We ran RPBE on r²SCAN geometries on one impact of a neutral 50 eV Ar atom on rearranged form of amorphous Al2O3 with F (incident along the normal, aimed at a point 0.1 Å from the middle of the widest gap between the top atoms, on a line that passes 0.39 Å from Al 1.4 Å below the top and 1.55 Å from O 0.9 Å below the top, slab at 0 K, at the moment of the greatest force on the projectile) (remark: not checked against measurements; one trajectory, not a mean; a learned potential made the glass) and found that its potential energy V (zero for the slab at rest with the projectile far away) is 26.08 eV.
We ran r²SCAN on one impact of a neutral 35 eV Ar atom on reconstructed β-Si3N4(0001) without any termination (impinging along the normal 0.1 Å from the top atom (N), path 0.10 Å from N at the top and 1.47 Å from Si sunk 0.6 Å below the top, 0 K substrate, snapshot at maximum force on the projectile) (remark: not checked against measurements; one trajectory, not a mean) and found that its potential energy V (zero for the slab at rest with the projectile far away) is 10.21 eV.
We ran RPBE on r²SCAN geometries on one impact of a neutral 25 eV Ar atom on W(110) with 7.1 nm⁻² of Cl added to the clean surface (incident at 0° to the surface normal, trajectory 1.48 Å from Cl (height 1.9 Å above the top) and 0.57 Å from a top-level W, 0 K slab, snapshot at peak projectile force) (remark: not checked against measurements; one trajectory, not a mean) and found that its potential energy V (zero for the slab at rest with the projectile far away) is 13.11 eV.
When one impact of a neutral 25 eV C atom on single-layer MoS2 nanosheet (normal incidence, impact parameters 1.44 Å and 1.89 Å to two topmost S atoms, T = 0 K, at maximum force on the projectile) is calculated with PBEsol on r²SCAN geometries (remark: not checked against measurements; one trajectory, not a mean), the potential energy V (zero for the slab at rest with the projectile far away) is 0.64 eV.
When one impact of a neutral 25 eV Cl atom on adsorbate-free amorphous InGaZnO4 (0 K slab, normal-incidence trajectory whose line lies 0.86 Å from O 2.0 Å under the top and 1.02 Å from Zn 2.0 Å under the top, taken at the projectile's force maximum) is calculated with r²SCAN+rVV10 on r²SCAN geometries (remark: not checked against measurements; one trajectory, not a mean; a learned potential made the glass), the potential energy V (zero for the slab at rest with the projectile far away) is 12.03 eV.
When one impact of a neutral 25 eV F atom on rearranged form of amorphous SiO2 with F (incident along the normal, on a line that passes 0.56 Å from F 1.4 Å below the top and 0.92 Å from Si 2.3 Å below the top, slab at 0 K, at the moment of the greatest force on the projectile) is calculated with r²SCAN+rVV10 on r²SCAN geometries (remark: not checked against measurements; one trajectory, not a mean; a learned potential made the glass), the potential energy V (zero for the slab at rest with the projectile far away) is 10.28 eV.
We ran PBEsol on r²SCAN geometries on one impact of a neutral 25 eV Ne atom on Si(100)-2×1 fully covered by F-Si-Si-F dimers (at the instant of maximum force on the projectile, normal incidence onto a 0 K slab, aimed 0.1 Å from the highest Si, flight line 0.59 Å from F (1.5 Å above the top) and 0.10 Å from Si (at the top)) (remark: not checked against measurements; one trajectory, not a mean) and found that its potential energy V (zero for the slab at rest with the projectile far away) is 10.01 eV.